DFT results

Q: What does DFT (r2SCAN) give for rock salt indium monoselenide?
A: The shear modulus is 13 GPa and the modulus of elasticity is 36 GPa.

Task: estimate the DFT (r2SCAN) result for cubic Ba3InO (space group Pm-3m).
Answer: highest magnetic moment on any atom 0.31 Bohr magnetons, saturation magnetization 0.06 T, absolute DOS spin polarization at EF 42 % and lowest energy among non-FM spin configurations, referenced to FM 7 meV per magnetic atom